1. 1.9 HCl/nm² adsorbed on hydroxylated monoclinic ZrO2(001) with an initial bridging-OH coverage of 7.5 nm⁻², 1.07 nm² slab cell: r2SCAN+rVV10 highest occupied level of the slab's upper half (relative to vacuum) -7.28 eV, lowest unoccupied level of the slab's upper half (relative to vacuum) -3.30 eV
2. 4H-SiC(0001), with one H on each top Si atom, after replacing 1.0 H per nm² by Br, 0.98 nm² cell: HSE06//r2SCAN+rVV10 (remark: on the hexagonally stacked one of this polytype's two terraces; r2SCAN+rVV10 missed its lab check on level shifts) highest occupied level of the slab's upper half (relative to vacuum) -6.92 eV, lowest unoccupied level of the slab's upper half (relative to vacuum) -3.26 eV